Computed values

RuAgF₆ (P3̄1c, #163) | DFT (PBEsol) | bulk modulus K: 12 GPa
YHo2Cs3Se6 (C2/m) | PET-OMat-S+D3(BJ) (machine-learned potential) (remark: not the ground state) | bulk modulus K: 38 GPa
Hf₂Ti₂VN₅ (R3̄m, #166) | MACE-MPA-0 (machine-learned potential) | bulk modulus K: 261 GPa
Hf₃ZrS₂Se₆ (Pm, #6) | PET-MAD-S 1.6+D3(BJ) (machine-learned potential) | bulk modulus K: 34 GPa
Zr₂TaGe₂ (P4/mbm, #127) | r2SCAN meta-GGA | bulk modulus K: 156 GPa
AlGa3Bi4S8 (P-1) | MACE-MPA-0 (machine-learned potential) | bulk modulus K: 74 GPa
MgZn₄Cd₃S₂Se₂Te₄ (P1, #1) | MACE-MPA-0+D3(BJ) (machine-learned potential) | bulk modulus K: 51 GPa
Cs₄H₂FBr (Pmmm, #47) | DFT (PBEsol) | bulk modulus K: 14 GPa